DFT results

Q: What does rVV10 give for C<sub>4</sub>H<sub>12</sub>F<sub>4</sub>O<sub>2</sub>Se<sub>2</sub>Sn<sub>2</sub> (P-1)?
A: The hole conductivity effective mass (directional harmonic mean) is 2.606 m_e, the Hill shear modulus is 7.48 GPa, the aggregate Young's modulus Y (VRH) is 19.30 GPa and the Poisson's ratio from the Hill-averaged bulk and shear moduli is 0.290.

Task: estimate the LAK result for CaMoF6 (Fm-3m).
Answer: magnetic moment 0.25 μB per atom

Q: What does r2SCAN give for Y<sub>2</sub>Cu<sub>2</sub>S<sub>5</sub> (P4<sub>2</sub>/m)?
A: The atomic volume is 20.1 Å³/atom.

Task: estimate the PBEsol result for In<sub>4</sub>Bi<sub>3</sub>PS<sub>4</sub> (Cm).
Answer: atomic volume 27.3 Å³/atom

Q: What does LDA give for K<sub>3</sub>Cl<sub>2</sub>Br (P-3m1)?
A: The heat of formation is -2.09 eV/atom.

Task: estimate the PBEsol result for GaAlN<sub>2</sub> (Cm) ((001) biaxial strain, ε<sub>∥</sub> = -2.4%, ε<sub>⊥</sub> = 0).
Answer: hole conductivity effective mass (directional harmonic mean) 0.630 m_e, strain energy 19.46 meV per atom and average in-plane stress (tensile positive) -12.30 GPa

Task: estimate the rev-vdW-DF2 result for Sn<sub>4</sub>TeS<sub>7</sub> (R3m).
Answer: atomic volume 23.2 Å³/atom

Q: What does r2SCAN-L give for ScAgV<sub>2</sub>O<sub>7</sub> (C2)?
A: The atomic volume is 13.8 Å³/atom.

Q: What does r2SCAN give for CaMgZnSi<sub>2</sub> (I-4m2)?
A: The density ρ is 3.169 g/cc, the mean nearest-neighbor separation is 2.635 angstrom, the unit-cell edge length a is 4.258 angstrom, the unit-cell parameter c is 10.74 angstrom and the mean distance between the magnesium site and the 4 closest atoms is 2.607 angstrom.

Q: What does TM give for Y<sub>2</sub>Ru<sub>3</sub>RhB<sub>4</sub>C<sub>2</sub> (C222) (using the Y<sub>2</sub>Co<sub>3</sub>RhB<sub>4</sub>C<sub>2</sub> cell parameters) (remark: doubtful: the average over energy may be far from the value at the Fermi level itself, and can even change the other way)?
A: The average DOS within approximately ±0.4 eV of the Fermi level is 0.615 states/eV per atom.

Q: What does HSE06 give for BaSrSe₂O₈ (#164)?
A: The theoretical bandgap is 6.02 eV.

Q: What does PBEsol give for Ba<sub>2</sub>Sr<sub>2</sub>SiGe (P-4m2)?
A: The wavenumber of the lowest-lying optical phonon at the Brillouin zone centre (negative if imaginary) is 31.91 cm⁻¹.

Q: What does r2SCAN give for Fr<sub>2</sub>PtF<sub>5</sub> (P4/mmm) (remark: doubtful: the k-mesh, or the interpolation on it, may be too coarse)?
A: The optical reflectance for 589 nm light is 1.471 %, the refractive index at a wavelength of 589 nm is 0.791 and the 589 nm extinction coefficient is 0.060.

Q: What does PET-OMAD-S (machine-learned potential) give for Hf<sub>5</sub>SnN<sub>8</sub> (F-43m)?
A: The Hill shear modulus is 112.3 GPa, the aggregate Young's modulus Y (VRH) is 286.8 GPa, the C<sub>11</sub> is 315.9 GPa, the C<sub>12</sub> is 164.0 GPa, the C<sub>44</sub> is 146.0 GPa and the Poisson's ratio from the Hill-averaged bulk and shear moduli is 0.277.

Task: estimate the PET-OMat-S (machine-learned potential) result for La<sub>8</sub>Bi<sub>2</sub>Te<sub>4</sub>SeS (C2/m).
Answer: heat of formation -1.56 eV/atom

Task: estimate the SevenNet-l3i5 (machine-learned potential) result for Na<sub>2</sub>Zn<sub>2</sub>SbAs (P-4m2).
Answer: C<sub>11</sub> 40.93 GPa, C<sub>12</sub> 28.27 GPa, C<sub>13</sub> 16.73 GPa, C<sub>33</sub> 52.51 GPa and C<sub>44</sub> -5.06 GPa